Computed values

Within transition-state theory on r2SCAN+rVV10 with PBEsol's prefactor, Cu/Cu(100), single adatom at a close-packed step with alternating Cu and W edge atoms (remark: this method missed its lab check on barriers; the added element's arrangement is assumed) is found to have a periphery-diffusion hopping rate per path along the foot of the step at 25 °C of 4.2e+07 s⁻¹, a periphery-diffusion hopping rate per path along the foot of the step at 100 °C of 4.1e+08 s⁻¹, a periphery-diffusion hopping rate per path along the foot of the step at 250 °C of 5.5e+09 s⁻¹ and a periphery-diffusion hopping rate per path along the foot of the step at 400 °C of 2.3e+10 s⁻¹.